Computed values

Y3PtAu2In3 in P-62m, (10-10) surface, 19.9 Å film
functional: PBEsol
remark: doubtful
electronic density of states near the Fermi level (within about 0.2 eV): 0.644 states/eV per atom

Pd6ZnSi in I4/mmm, No. 139
functional: r2SCAN+rVV10
electronic density of states near the Fermi level (within about 0.2 eV): 0.427 states/eV per atom

TiNb3 in Fm-3m
functional: rev-vdW-DF2
electronic density of states near the Fermi level (within about 0.2 eV): 1.799 states/eV per atom
average Fermi velocity: 4.052 10⁵ m/s

HfMoSi4 in P4/mmm, No. 123, (110) face, t_film = 4.5 Å
functional: TM
electronic density of states near the Fermi level (within about 0.2 eV): 0.625 states/eV per atom

Y2InN in Cmcm, No. 63, (001) face, t_film = 9.6 Å
functional: TM
electronic density of states near the Fermi level (within about 0.2 eV): 0.581 states/eV per atom

Sc3Zn2Ga in P-3m1, No. 164, (11-20) face, t_film = 9.3 Å
functional: HSE12s
electronic density of states near the Fermi level (within about 0.2 eV): 0.769 states/eV per atom

Sn2Se3 in R-3m, sheet, 3 layers
functional: HISS
electronic density of states near the Fermi level (within about 0.2 eV): 0.277 states/eV per atom

BaZn2AlGe in I4mm, (100) surface, 8.9 Å film
functional: r²SCAN
electronic density of states near the Fermi level (within about 0.2 eV): 0.439 states/eV per atom

VPt4 in I4/m, No. 87, (110) face, t_film = 4.3 Å
functional: r²SCAN
electronic density of states near the Fermi level (within about 0.2 eV): 1.475 states/eV per atom

Sc2PdSi2 in P4/mbm, No. 127
functional: HSE06
electronic density of states near the Fermi level (within about 0.2 eV): 0.384 states/eV per atom

MnCoZn2 in I4/mmm, No. 139, (100) face, t_film = 7.3 Å
functional: SOGGA
electronic density of states near the Fermi level (within about 0.2 eV): 0.477 states/eV per atom
spin polarisation in the vicinity of the Fermi level: -32.26 %
maximum site-projected spin moment: 3.696 μB

Fe2Ni5 in C2/m, No. 12, (100) face, t_film = 5.0 Å
functional: r²SCAN
electronic density of states near the Fermi level (within about 0.2 eV): 1.015 states/eV per atom
spin polarisation in the vicinity of the Fermi level: -69.60 %
maximum site-projected spin moment: 3.035 μB